* wurtzite AlN (space group P63mc), Be on Al's site, charge 0, spin 1/2, about C3v symmetry, nucleus: Al with 4 N at 1.89 to 1.91 Å, 4.97 Å from the atom with the most spin, mean of 3 alike: DD-PBE0 on HSE06 geometries quadrupole coupling constant CQ(²⁷Al) 1.53 MHz, site spin magnetisation (Voronoi-cell integration) 0.002 electrons